First-principles data

compound  symmetry  system  theory  remark  result
Cu2VSeO3  Cm, no. 8  -  LDA+U  -  maximum spin magnetic moment on a single atom 0.277 μ_B
Tl2LiMnH6  P-3m1, no. 164  -  HSE06  -  maximum spin magnetic moment on a single atom 1.741 μ_B
Ba2GaFe3O8  P3  -  HSE06  not the ground state  maximum spin magnetic moment on a single atom 3.958 μ_B
K6Fe2O5  Cm  +1.6% uniaxial strain along [001]  PBEsol+U  doubtful: the result may owe much to the strain of another method's geometry  maximum spin magnetic moment on a single atom 3.585 μ_B
Cr2OSBr2  Pmmn  at 1 GPa  HISS  -  maximum spin magnetic moment on a single atom 2.802 μ_B
V3InGa2O9  P21, no. 4  -  PBE+U  -  maximum spin magnetic moment on a single atom 1.930 μ_B
Au7AgCoSn3  Imm2  -  optPBE-vdW  -  maximum spin magnetic moment on a single atom 1.248 μ_B
TiMnAs  P-62m, no. 189  UUD spin structure  LDA+SOC  -  maximum spin magnetic moment on a single atom 1.021 μ_B; largest single-atom μ_orb (magnitude) 0.008 μ_B
NaBaVF6  P312, no. 149  +1% biaxial strain parallel to (0001)  HSE06  -  maximum spin magnetic moment on a single atom 1.870 μ_B; strain energy 0.492 meV/atom; half-trace of the in-plane stress tensor (compression negative) 0.669 GPa
MnB2SiO6  R-3  -  MS-PBEl  -  maximum spin magnetic moment on a single atom 4.606 μ_B
GdLiS2  R-3m, no. 166  lattice fixed to that of GdInS2  LDA  -  maximum spin magnetic moment on a single atom 6.912 μ_B
RbCrSe2  R-3m  -  LDA  -  maximum spin magnetic moment on a single atom 2.976 μ_B
Rb3RhO4  I4/mmm, no. 139  -  r2SCAN  -  maximum spin magnetic moment on a single atom 0.931 μ_B
MgMn2Sn2O5  Cm  -  HISS  not the ground state  maximum spin magnetic moment on a single atom 4.219 μ_B
SrMgCoGa2  P4/mmm, no. 123  alternating spin-up and spin-down (100) planes  r2SCAN  -  maximum spin magnetic moment on a single atom 0.507 μ_B
BaEuCu2Se2F2  P4mm  -2% biaxial strain in the (001) plane  r2SCAN  -  maximum spin magnetic moment on a single atom 6.561 μ_B
W3VSe8  P-6m2, no. 187  -0.8% biaxial strain parallel to (10-10)  r²SCAN+D3(BJ)  -  maximum spin magnetic moment on a single atom 1.063 μ_B
Pr2PdZnO6  R-3, no. 148  -  PBEsol  -  maximum spin magnetic moment on a single atom 1.754 μ_B
CrAl5  P-62m, no. 189  -  HSEsol  -  maximum spin magnetic moment on a single atom 3.162 μ_B
Ca2VO4  Pbam, no. 55  ferromagnetic  LDA  -  maximum spin magnetic moment on a single atom 0.758 μ_B
MnAgIn2Te4  I-42m  -1.5% biaxial strain in the (001) plane  HSEsol  -  maximum spin magnetic moment on a single atom 4.370 μ_B
La2FeCoO6  R-3  -  SCAN  -  maximum spin magnetic moment on a single atom 3.971 μ_B
MnGeO2  Cmc21, no. 36  -  vdW-DF-C09  -  maximum spin magnetic moment on a single atom 4.258 μ_B
MnCoPd2Ni8  P-1, no. 2  +1.6% biaxial strain parallel to (001)  r2SCAN  -  maximum spin magnetic moment on a single atom 3.832 μ_B
BiVCl6  R-3, no. 148  uniaxially strained by +2% along [0001]  HSEsol  -  maximum spin magnetic moment on a single atom 1.879 μ_B
LiCrSe2  P-3m1, no. 164  -  PBEsol  -  maximum spin magnetic moment on a single atom 2.931 μ_B; magnetocrystalline anisotropy K per atom (K > 0 for an easy axis) 0.009 meV/atom; K_u 0.083 MJ/m³; atomic orbital magnetic moment (most magnetic element) 0.006 μ_B
Gd6CoTe2  P-62m, no. 189  uniaxially strained by -1% along [0001]  HSE06  doubtful  maximum spin magnetic moment on a single atom 7.201 μ_B
CuSiF6 (copper(II) hexafluorosilicate)  P-31c, no. 163  -  r²SCANh  -  maximum spin magnetic moment on a single atom 0.866 μ_B
Hf2Mo2TiO10  R3m  -  MS1  -  maximum spin magnetic moment on a single atom 1.778 μ_B
GaCoF6  R-3, no. 148  -  HSE06  -  maximum spin magnetic moment on a single atom 3.345 μ_B
FeAlSe3  Cmc21, no. 36  -  HSE06  -  maximum spin magnetic moment on a single atom 1.346 μ_B
FePd2Cu  I4/mmm  spins parallel  rMGGAC  -  maximum spin magnetic moment on a single atom 3.472 μ_B